Simulation summary

Compound, Case, Functional, Remark, "Transition-state energy relative to that on the clean surface, both referenced to the gas phase [eV]"
bond scission in Co(CO)3(NO)* to give Co(CO)2(NO)* and CO* on Si-terminated CoSi2(111) with a pre-existing I adlayer of 5.4 atoms per nm², A = 1.12 nm², r2SCAN+rVV10//rev-vdW-DF2, the same calculation in rev-vdW-DF2 missed its lab check on clean surfaces' barriers; DFT didn't follow the whole path; the clean surface's value is doubtful; it binds differently on the clean surface, 0.13
reaction Ru(C6H6)(chd)* → Ru(cyclo[CCHCHCHCHCH])(chd)* + H* on Al-terminated RuAl(100) precovered with 6.2 CH3 per nm², "1.61 nm² cell, chd: 1,3-cyclohexadiene", RPBE//rev-vdW-DF2, "the barrier may be too high, as the path starts above the reactants' lowest state; it binds differently on the clean surface", 2.73